Calculated properties

Calculations on Fe4Co9Be3 (P4/mmm) with revTPSS yield a density ρ of 8.04 g/cm^3 and a DOS at the Fermi level of 0.40 per eV per atom.
Calculations on Ca2TiO4 (Pbam) with r2SCAN yield a density ρ of 3.77 g/cm^3, a decomposition energy ΔEd (compound minus competing phases) of 43 meV per atom and a cohesion energy of 6.23 eV/atom.
With r2SCAN, we obtain for GdCu3O3 (R-3c) a density ρ of 7.05 g/cm^3, a decomposition energy ΔEd (compound minus competing phases) of 97 meV per atom and a cohesion energy of 5.02 eV/atom.
Calculations on Ru2O5 (C2221) with r²SCAN+rVV10 yield a density ρ of 6.42 g/cm^3, a cohesion energy of 5.03 eV/atom and a DOS at the Fermi level of 0.129 per eV per atom.
With r2SCAN, we obtain for BaY3InSi2 (Pmmn) a density ρ of 4.78 g/cm^3, a decomposition energy ΔEd (compound minus competing phases) of 46 meV per atom, a cohesion energy of 4.43 eV/atom and a DOS at the Fermi level of 0.44 per eV per atom.
With r2SCAN, we obtain for Hf2Ni5N (Pmma) a density ρ of 11.40 g/cm^3, a decomposition energy ΔEd (compound minus competing phases) of 86 meV per atom, a cohesion energy of 5.75 eV/atom and a DOS at the Fermi level of 0.33 per eV per atom.
With r²SCAN+rVV10, we obtain for Bi4Te5 (R3m) a density ρ of 7.73 g/cm^3, a decomposition energy ΔEd (compound minus competing phases) of 9 meV per atom and a cohesion energy of 2.76 eV/atom.
With r2SCAN, we obtain for Ca3TiO5 (P21/c) (without spin polarization) a density ρ of 3.45 g/cm^3 and a cohesion energy of 6.09 eV/atom.
Calculations on Cr2GeO5 (P-1) with r2SCAN yield a density ρ of 5.07 g/cm^3 and a cohesion energy of 5.33 eV/atom.
Calculations on MgCdZnO3 (P61) with r2SCAN yield a density ρ of 5.28 g/cm^3, a decomposition energy ΔEd (compound minus competing phases) of 72 meV per atom and a cohesion energy of 4.01 eV/atom.
With r2SCAN, we obtain for Mn2PdZn3 (P4/mmm) a density ρ of 8.08 g/cm^3, a decomposition energy ΔEd (compound minus competing phases) of 14 meV per atom, a cohesion energy of 2.76 eV/atom and a DOS at the Fermi level of 0.39 per eV per atom.
With r²SCAN+U, we obtain for ZrTi2O5 (C2/c) a density ρ of 4.66 g/cm^3 and a decomposition energy ΔEd (compound minus competing phases) of 50 meV per atom.